DFT results

rev-vdW-DF2 gives MnFeBr6 (space group R3, #146) (+2.4% biaxial strain in the (0001) plane) a net magnetic moment of 0.12 μB/atom.
PBEsol predicts that MnFeGe (space group P6_3/mmc, #194) (+1% biaxial strain in the (0001) plane, other dimensions held) has a net magnetic moment of 0.94 μB/atom.
PBEsol gives ZrTaCoSi2 (space group I-4m2, #119) (-2% biaxial strain in the (001) plane) a net magnetic moment of 0.33 μB/atom.
HSEsol gives monoclinic MnSb2S4 (-1.5% biaxial strain in the (001) plane) a net magnetic moment of 0.71 μB/atom.
LDA predicts that CoO (space group P42/mmc) has a net magnetic moment of 0.24 μB/atom.
PBEsol predicts that α-Fe has a net magnetic moment of 2.13 μB/atom. Experimentally, it has a saturation moment per atom of 2.2 μB (bulk).
PBEsol gives KBaFe4As4 (space group C2/m, #12) (+1.5% biaxial strain in the (100) plane) a net magnetic moment of 0.11 μB/atom.
PBE predicts that NaLiFe4O6 (space group P-3m1, #164) has a net magnetic moment of 1.50 μB/atom.
PBEsol gives AlCo (space group Pm-3m, #221) (on the lattice of TiCo) a net magnetic moment of 0.00 μB/atom.
r²SCAN predicts that AgMnVF6 (space group C2, #5) has a net magnetic moment of 0.33 μB/atom.
PBEsol predicts that BaMnO3 (space group P6_3mc, #186) (-0.75% biaxial strain in the (0001) plane) has a net magnetic moment of 0.60 μB/atom.
PBE+U gives Co2FeAl3O8 (space group R-3m) a net magnetic moment of 0.00 μB/atom.